Ca₁₂Bi₂PSb₃O₃ (space group Fmm2) by HSE06 (remark: doubtful: it includes the strain energy of another functional's geometry) => energy of mixing ΔE_mix (reference states: Ca₄BiSbO and Ca₄PSbO, both in space group I4mm) 7.135 meV/atom